* Si(110)–SiO₂ interface, O atom (bonded to 2 Si at 1.62 to 1.64 Å with an angle of 135°; 3.3 Å from the defect's centre; 0.5 Å into the amorphous SiO2 from the interface) at a Si dangling bond (backed by three Si, a centre of the Pb family) (charge +1; 1.3 Å into the Si from the interface) in a stack: HSE06 ΔSCF (remark: atoms' shifts narrowly missed their lab check; one small model of the interface) O 1s BE shift (reference: mean peak position inside the amorphous SiO₂, defect absent) -0.54 eV
* amorphous In-Ga-Zn oxide (In:Ga:Zn = 4:2:3), O atom (neighbours Zn at 1.99 Å (which has 5 O), In at 2.01 Å (4 O), In at 2.07 Å (5 O); 2.66 Å from the defect) at an O vacancy holding one H (charge +1; as H on metal; the missing O was bonded to 2 In and 1 Ga; nearest metals Ga at 1.6 Å, In at 2.1 Å, In at 2.9 Å, In at 3.1 Å and Ga at 3.2 Å): HSE06 ΔSCF on r2SCAN geometries (remark: not checked against measurements; a learned potential made the glass; without the cell's charged background, about 0.2 eV higher per unit of positive charge) XPS chemical shift ΔEb of the O 1s level relative to its mean in the defect-free film -0.35 eV
* amorphous ZrO2 on amorphous Al2O3, O atom (bonded to 1 Al at 1.85 Å and 2 Zr at 2.04 to 2.15 Å; 2.9 Å from the defect's centre; 1.7 Å into the amorphous ZrO2 from the interface) at an O vacancy (charge 0; 3.1 Å into the amorphous ZrO2 from the interface) in a stack: HSE06 ΔSCF (remark: atoms' shifts narrowly missed their lab check; one small model of the interface; includes a wider rearrangement of the stack) O 1s CLS vs. the same atom with the defect absent 0.23 eV
* ordered Hf₀.₅Zr₀.₅O₂ (space group Pc), carbon dopant on an oxygen site paired with a magnesium dopant on a hafnium site, polar orthorhombic phase, Hf and Zr in alternate (001) planes, charge +2, on the O site with 2 Hf at 2.04 to 2.13 Å and 1 Zr at 2.17 Å, atom: O with 1 C at 1.30 Å, 1 Mg at 2.12 Å, 1 Zr at 2.38 Å and 1 Hf at 2.89 Å, 1.3 Å from the defect: r2SCAN ΔSCF (remark: such values missed their lab check) O 1s XPS chemical shift vs. the equivalent site in the defect-free crystal 2.97 eV, ΔEB(O 1s) relative to the perfect-crystal O site average 2.75 eV, initial-state term of ΔEB(O 1s) (defective minus perfect crystal, same site) 2.52 eV, ΔEB(O 1s) due to final-state effects (vs. the same site in the pristine host) 0.45 eV
* aminated monoclinic HfO₂(001) with 3.8 × 10¹⁴ cm⁻² bridging NH₂ and 3.8 × 10¹⁴ cm⁻² bridging OH, O atom (in C5H7O2; bonded to C, and to Hf of the surface) of reacted acetylacetone (enol) (split into C5H7O2 (on Hf) and H (on N)), surface coverage 0.95 nm⁻²: r2SCAN ΔSCF on r2SCAN+rVV10 geometries (remark: not checked against measurements; the surface is metastable, as it has a lower form; other products may be lower) O 1s core-electron binding energy (CEBE) shift referenced to O attached to C in an isolated Hacac molecule -0.69 eV, initial-state part of the O 1s shift (relative to O bonded to C in gaseous Hacac) 0.69 eV, final-state (screening) part of the O 1s shift (relative to O bonded to C in gaseous Hacac) -1.38 eV
* α-quartz silica (space group P3₂21), vanadium dopant on a silicon site, charge +1, atom: O with 1 Si at 1.68 Å and 1 V at 1.70 Å, 1.7 Å from the defect: HSE06 ΔSCF on r2SCAN geometries (remark: such values missed their lab check) ΔEB(O 1s) relative to the perfect crystal 1.10 eV
* amorphous Al₂O₃ with an amorphous HfO₂ overlayer, O atom (bonded to 1 Al at 1.84 Å and 3 Hf at 2.07 to 2.46 Å; 0.5 Å into the amorphous HfO2 from the interface) in a stack: r2SCAN ΔSCF on HSE06 geometries (remark: atoms' shifts narrowly missed their lab check; one small model of the interface) O 1s core-level shift with respect to the mean binding energy in the a-HfO₂ interior 0.58 eV
* amorphous InGaZnO4 (cooled at 270 K/ps), hydroxyl's O at interstitial H (charge +1): LAK ΔSCF on r2SCAN geometries (remark: a learned potential made the glass; without the cell's charged background, about 0.2 eV higher per unit of positive charge; some sites include a lasting rearrangement of the glass) chemical shift of the O 1s binding energy with respect to its average in the defect-free film, averaged over the 5 O atoms bound to 1 In and 2 Zn 1.60 eV
* bare W(110) surface, O atom (bonded to C, and to W of the surface) of intact adsorbed CO2, surface coverage 0.88 nm⁻²: r2SCAN ΔSCF on r2SCAN+rVV10 geometries (remark: not checked against measurements; at best metastable, as a reacted form is lower) chemical shift of the oxygen 1s binding energy relative to oxygen bonded to carbon in CO₂ vapour, corrected by adding the work function of the adsorbate-free surface -5.87 eV, initial-state O 1s chemical shift referenced to C-bonded O in the free CO₂ molecule, after adding the surface's pre-adsorption work function -0.99 eV, O 1s final-state shift (screening part only) vs. C-bonded O in CO₂(g), after adding the adsorbate-free surface work function -4.88 eV
* amorphous InGaZnO₄ with an amorphous SiO₂ overlayer, O atom (bonded to 1 Ga at 1.97 Å, 2 Zn at 1.98 to 1.99 Å and 1 In at 2.07 Å; 1.0 Å into the amorphous InGaZnO4 from the interface) in a stack: r2SCAN ΔSCF on HSE06 geometries (remark: atoms' shifts narrowly missed their lab check; one small model of the interface) O 1s core-level shift with respect to the mean binding energy in the a-InGaZnO₄ interior 0.04 eV
* cubic indium oxide, aluminum dopant on an indium site paired with a hydrogen interstitial, charge +1, on the In site with 6 O at 2.18 Å, atom: O with 1 H at 0.98 Å, 1 Al at 2.05 Å, 3 In at 2.29 to 2.62 Å and 1 O at 2.59 Å, 1.0 Å from the defect: HSE06 ΔSCF on r2SCAN geometries (remark: such values missed their lab check) ΔEB(O 1s) relative to the perfect crystal 2.19 eV
* cubic scandium oxide, missing oxygen atom, charge 0, atom: O with 4 Sc at 2.10 to 2.14 Å, 2.7 Å from the defect: HSE06 ΔSCF on r2SCAN geometries (remark: such values missed their lab check) ΔEB(O 1s) relative to the perfect crystal -0.03 eV
* amorphous indium gallium zinc oxide with an atomic ratio of In:Ga:Zn = 1:3:2, O atom (neighbours Ga at 1.88 Å (which has 4 O), Ga at 1.93 Å (5 O), Zn at 1.93 Å (4 O)), quenched, defect-free, sample ID 1: LAK ΔSCF on r2SCAN geometries (remark: not checked against measurements; a learned potential made the glass) XPS chemical shift ΔEb of the O 1s level relative to its mean in the defect-free film 0.45 eV
* o-HfO₂(100)/a-SiO₂ heterostructure, O atom (bonded to 3 Hf at 2.04 to 2.12 Å; 5.7 Å into the orthorhombic HfO2 from the interface) in a stack: HSE06 ΔSCF (remark: atoms' shifts narrowly missed their lab check; one small model of the interface) O 1s photoelectron peak shift in binding energy, zeroed at the mean line within the orthorhombic HfO₂ film -0.08 eV
* argutite (germanium dioxide), germanium–oxygen divacancy, charge -2, atom: O with 2 Ge at 1.74 to 1.76 Å, 2.0 Å from the defect: HSE06 ΔSCF on r2SCAN geometries (remark: such values missed their lab check) ΔEB(O 1s) relative to the perfect crystal -2.47 eV
* baddeleyite (zirconia), fluorine interstitial, charge -1, atom: O with 3 Zr at 2.07 to 2.14 Å, 1 F at 2.28 Å and 2 O at 2.48 to 2.65 Å, 2.3 Å from the defect: r2SCAN ΔSCF (remark: such values missed their lab check) O 1s XPS chemical shift vs. the equivalent site in the defect-free crystal -0.53 eV, ΔEB(O 1s) relative to the perfect-crystal O site average -0.76 eV, initial-state term of ΔEB(O 1s) (defective minus perfect crystal, same site) -0.49 eV, ΔEB(O 1s) due to final-state effects (vs. the same site in the pristine host) -0.04 eV